r2SCAN with HSE06 band edges gives a Ru dopant on an Al site (Ru_Al) in ordered Ga0.75Al0.25P [P-43m] (ordered alloy, chemical potentials referenced to the elemental phases) (remark: not checked against measurements) a formation energy with the Fermi level at midgap of 2.46 eV and a defect charge state q (EF at midgap) of 0.00 e.
HSE06 hybrid DFT predicts that a Gd dopant on a Li site (Gd_Li) in trigonal lithium metaniobate (μi = μi(pure element) for every species) (remark: the guest's 4f shell is frozen; not checked against measurements) has a formation energy with the Fermi level at midgap of -4.44 eV, a defect charge state q (EF at midgap) of 2 e, a defect formation energy at the valence band maximum (q = +2) of -9.57 eV and a defect formation energy at the valence band maximum (q = +1) of -5.07 eV.
HSE06 hybrid DFT gives a vanadium dopant on a Ga site in CuAu-I Ga0.5Al0.5As (ordered alloy, chemical potentials referenced to the elemental phases) (remark: a hybrid suits this metal reservoir poorly; not checked against measurements) a formation energy with the Fermi level at midgap of 0.30 eV, a defect charge state q (EF at midgap) of 0.00 e, a defect formation energy at the valence band maximum (q = 0) of 0.30 eV and a defect formation energy at the valence band maximum (q = -1) of 1.73 eV.
HSE06 hybrid DFT gives Na on Zn's site in Zn4SeS3 [P-43m] (an ordered alloy, with the pure elements as reservoirs) (remark: a lower state may be missing; not checked against measurements) a formation energy with the Fermi level at midgap of 0.66 eV, a defect charge state q (EF at midgap) of -1 e and a defect formation energy at the valence band maximum (q = -1) of 2.18 eV.
rev-vdW-DF2 with HSE06 band edges predicts that an Y dopant on a Pb site (Y_Pb) in galena (lead monosulfide) (μi = μi(pure element) for every species) (remark: not checked against measurements) has a formation energy with the Fermi level at midgap of -3.92 eV and a defect charge state q (EF at midgap) of 1 e.
HSE06 hybrid DFT predicts that Bi substituting for Al in rhombohedral lanthanum aluminium oxide [R-3c, no. 167] (each chemical potential set to the energy per atom of the pure element) (remark: not checked against measurements) has a formation energy with the Fermi level at midgap of 9.71 eV, a defect charge state q (EF at midgap) of 2 e, a defect formation energy at the valence band maximum (q = +2) of 4.24 eV and a defect formation energy at the valence band maximum (q = 0) of 10.16 eV.
rev-vdW-DF2 with HSE06 band edges predicts that Mn on Ti's site in rhombohedral BaTiO3 [R3m] (with the pure elements as reservoirs) (remark: not checked against measurements) has a formation energy with the Fermi level at midgap of 4.50 eV and a defect charge state q (EF at midgap) of 0.00 e.
rev-vdW-DF2 with HSE06 band edges predicts that a Ti dopant on a Ga site (Ti_Ga) in ordered Ga0.5Al0.5Sb [P-4m2] (ordered alloy, chemical potentials referenced to the elemental phases) (remark: not checked against measurements) has a formation energy with the Fermi level at midgap of 1.12 eV and a defect charge state q (EF at midgap) of 0.00 e.
r2SCAN with HSE06 band edges gives interstitial Fe in HfZrO4 [P21] (an ordered alloy, with the pure elements as reservoirs) (remark: a lower state may be missing; not checked against measurements) a formation energy with the Fermi level at midgap of 3.05 eV and a defect charge state q (EF at midgap) of 2 e.
HSE06 hybrid DFT predicts that a P dopant on a Cd site (P_Cd) in zinc-blende cadmium(II) telluride [F-43m] (μi = μi(pure element) for every species) (remark: not checked against measurements) has a formation energy with the Fermi level at midgap of 3.08 eV, a defect charge state q (EF at midgap) of 1 e, a defect formation energy at the valence band maximum (q = +1) of 2.29 eV and a defect formation energy at the valence band maximum (q = 0) of 3.44 eV.
rev-vdW-DF2 with HSE06 band edges gives an Au dopant on an Al site (Au_Al) in ordered Ga0.25Al0.75P [P-43m] (ordered alloy, chemical potentials referenced to the elemental phases) (remark: not checked against measurements) a formation energy with the Fermi level at midgap of 2.92 eV and a defect charge state q (EF at midgap) of -1 e.
r2SCAN+rVV10 with HSE06 band edges + a polaron self-interaction correction gives an Ag dopant on an Al site (Ag_Al) in ordered AlSb0.75As0.25 [P-43m] (ordered alloy, chemical potentials referenced to the elemental phases) (remark: not checked against measurements) a formation energy with the Fermi level at midgap of 2.01 eV and a defect charge state q (EF at midgap) of -1 e.
r2SCAN with HSE06 band edges predicts that Ru on In's site in InAl3As4 [P-43m] (an ordered alloy, with the pure elements as reservoirs) (remark: not checked against measurements) has a formation energy with the Fermi level at midgap of 2.46 eV and a defect charge state q (EF at midgap) of 0.00 e.
HSE06 hybrid DFT predicts that a Be dopant on a Pb site (Be_Pb) in rock-salt lead monoselenide (μi = μi(pure element) for every species) (remark: not checked against measurements) has a formation energy with the Fermi level at midgap of 0.39 eV, a defect charge state q (EF at midgap) of 0.00 e and a defect formation energy at the valence band maximum (q = 0) of 0.39 eV.
r2SCAN+rVV10 with HSE06 band edges predicts that a Na dopant on a Mg site (Na_Mg) in ordered Mg0.5Zn0.5Se [P-4m2] (ordered alloy, chemical potentials referenced to the elemental phases) (remark: not checked against measurements) has a formation energy with the Fermi level at midgap of 1.54 eV and a defect charge state q (EF at midgap) of -1 e.
r2SCAN with HSE06 band edges predicts that a Te dopant on an As site (Te_As) in luzonite-type Ga0.75Al0.25As (ordered alloy, chemical potentials referenced to the elemental phases) (remark: not checked against measurements) has a formation energy with the Fermi level at midgap of 0.52 eV and a defect charge state q (EF at midgap) of 1 e.
rev-vdW-DF2 with HSE06 band edges gives W on Si's site in HfSiO4 [I41/amd] (with the pure elements as reservoirs) (remark: not checked against measurements) a formation energy with the Fermi level at midgap of 5.63 eV and a defect charge state q (EF at midgap) of 1 e.
rev-vdW-DF2 with HSE06 band edges gives a Ru dopant on a Bi site (Ru_Bi) in BiSbTe3 [P2/m] (ordered alloy, chemical potentials referenced to the elemental phases) (remark: an unsure finite-size correction; not checked against measurements) a formation energy with the Fermi level at midgap of 1.13 eV and a defect charge state q (EF at midgap) of -1 e.
HSE06 hybrid DFT predicts that a Re dopant on a Zr site (Re_Zr) in ordered PbZr0.5Ti0.5O3 [R3m] (μi = μi(pure element) for every species) (remark: a hybrid suits this metal reservoir poorly; not checked against measurements) has a formation energy with the Fermi level at midgap of 6.26 eV, a defect charge state q (EF at midgap) of 2 e, a defect formation energy at the valence band maximum (q = +3) of 0.49 eV, a defect formation energy at the valence band maximum (q = +2) of 2.34 eV, a defect formation energy at the valence band maximum (q = +1) of 4.51 eV and a defect formation energy at the valence band maximum (q = 0) of 6.70 eV.